Simulation summary

Within DFT (PBE), LaYV2O8 in I-4m2 is found to have a computed E_g of 2.99 eV.